Computed values

| crystal | theory | remark | result |
|---|---|---|---|
| Mo (110)/Al-terminated Ti₂AlN (0001) interface | r2SCAN+rVV10 | this method failed its lab check | reversible work per unit area to separate the interface into two free surfaces 4.65 J m⁻²; work of adhesion (capped at twice the metal surface energy) 4.65 J m⁻²; equilibrium contact angle 68 deg |
| crystalline Ti3Zn on amorphous Al2O3 | DFT (r2SCAN) | a learned potential made the glass | metal work function after separation from the dielectric 3.949 eV; W_sep (unrelaxed) 3.447 J m⁻² |
| AlAs/In0.125Ga0.875P on GaAs(001) | HSE06 + SOC | - | CBM of In₀.₁₂₅Ga₀.₈₇₅P relative to AlAs 0.015 eV; VBM of AlAs relative to In₀.₁₂₅Ga₀.₈₇₅P -0.240 eV; computed band gap of AlAs 1.971 eV; computed band gap of In₀.₁₂₅Ga₀.₈₇₅P 1.747 eV |
| cubic NiMnSb (110) on top of orthorhombic ScAlN₂ (010) [wurtzite (10-10)] | r2SCAN+rVV10 | - | shortest interatomic distance across the interface 1.98 Å; interfacial dipole 1.78 eV |
| tetragonal TaMoN (001) on top of B1 LaBi (100) | r2SCAN+rVV10 | - | work per unit area to separate the interface into two free surfaces 1.09 J m⁻²; shortest interatomic distance across the interface 2.67 Å; contact potential difference V_CPD -1.24 eV |
| In0.125Al0.875N/Al0.5625Ga0.4375N on GaN(0001) | HSE06 + SOC | this method failed a lab check: barrier for holes | VBM of In₀.₁₂₅Al₀.₈₇₅N relative to Al₀.₅₆₂₅Ga₀.₄₃₇₅N -0.127 eV |
| YZn12 on AlGaN2(10-10) | r2SCAN with HSE06 band edges | this method failed its lab check | Schottky barrier to the conduction band 1.98 eV; Schottky barrier to the valence band 2.20 eV |
| cubic RhSi (111) on top of hexagonal SrAg₅ (0001) | r2SCAN+rVV10 | - | work per unit area to separate the interface into two free surfaces 2.44 J m⁻²; shortest interatomic distance across the interface 2.52 Å; contact potential difference V_CPD 1.34 eV |
| GaAs/Ge0.90625Sn0.09375 on GaAs(110) | HSE06 + SOC | - | VBM of GaAs relative to Ge₀.₉₀₆₂₅Sn₀.₀₉₃₇₅ -0.795 eV; computed band gap of GaAs 1.304 eV; computed band gap of Ge₀.₉₀₆₂₅Sn₀.₀₉₃₇₅ 0.366 eV |
| interface between IrO₂ and β-Ga₂O₃ (001) | DFT (r2SCAN) | - | interface energy per unit area 1.70 J m⁻² |
| interface between ZrVSi and 6H-SiC (0001) | r2SCAN with HSE06 band edges | this method failed its lab check | Schottky barrier to the conduction band 1.40 eV; Schottky barrier to the valence band 1.51 eV |
| amorphous ZrO₂–OsW interface | r2SCAN with HSE06 band edges | a learned potential made the glass; doubtful | Schottky barrier to the valence band 3.65 eV |